{"compound": "oxygen interstitial near the heterointerface of an amorphous Al2O3 film on amorphous InGaZnO4", "system": "6.0 Å into amorphous InGaZnO4 from interface 2, bonded to 2 O at charge +2 and to 1 Ga + 3 In + 1 Zn at charge -2", "method": "HSE", "remark": "one site in one model; a metastable level; the defect moves or rebonds away from this site; not converged with the cell's size; this method missed its lab check; includes rebonding", "optical (vertical) transition level ε_opt(+1→0) with respect to the valence band maximum of amorphous InGaZnO4 [eV]": 3.19, "structural relaxation energy after vertical charging, q = +1 to q = 0 [eV]": 2.15, "mass-weighted distortion ΔQ (+1/0) [amu^½ Å]": 20.8}